First-principles data

According to r²SCAN, CrWO₄ [#12] has a volume of 10.4 Å³ per atom. At the G₀W₀@r²SCAN (with r²SCAN's spin-orbit coupling added) level, baddeleyite-type LuOF shows a calculated least direct gap by G0W0 with spin-orbit coupling of 7.35 eV and a calculated excess of the least direct gap over the band gap by G0W0 with spin-orbit coupling of 0.07 eV. At the r²SCAN+rVV10 level, FeGaN₂ [#122] shows an energy of formation of -0.39 eV per atom. At the optB86b-vdW level, Cd(NH₃)(NH₂)I [#8] shows a volume of 14.0 Å³ per atom.